Simulation summary

When a 3-atom Cu cluster on TiN(111), with a full layer of NH in the places of the next N (unreacted with the surface) is calculated with r2SCAN+rVV10 (remark: this method missed its lab check; a lower flat form between the capping groups may have been missed; an idealized termination), the energy of the heaped or upright form less the flat-lying form is -2.01 eV.